Simulation summary

* Ac2SiI2 (space group P-3m1), +1% isotropic strain within the (0001) plane: rev-vdW-DF2 hole mass (harmonic mean over directions) 0.453 m_e, energy relative to the unstrained cell 1.457 meV/atom, mean in-plane stress, positive in tension 0.574 GPa
* LaBiSc2O6 (space group Pmn2_1): r²SCAN hole mass (harmonic mean over directions) 2.187 m_e
* CdGeO3 (space group R-3c): r²SCAN hole mass (harmonic mean over directions) 1.916 m_e
* Ge2TeS3 (space group C2): TASK (remark: doubtful) hole mass (harmonic mean over directions) 1.472 m_e
* ZrMo2O8 (space group P-3m1), -1% uniaxial strain along [11-20]: r2SCAN+rVV10 (remark: doubtful) hole mass (harmonic mean over directions) 2.881 m_e
* Mg2Hg3Te5 (space group I-4m2), +1.6% biaxial strain in the (001) plane: r²SCAN hole mass (harmonic mean over directions) 0.178 m_e, energy relative to the unstrained cell 2.056 meV/atom, mean in-plane stress, positive in tension 0.586 GPa
* C4H5NO4S (space group P-1), +2% biaxial strain in the (100) plane, other dimensions held: r2SCAN+D3(BJ) hole mass (harmonic mean over directions) 5.275 m_e, energy relative to the unstrained cell 0.610 meV/atom, mean in-plane stress, positive in tension 0.461 GPa
* HgTe (space group P3221): TASK hole mass (harmonic mean over directions) 0.669 m_e [experiment: HgTe (F-43m): hole mass = 0.4 m_e (weighted average)]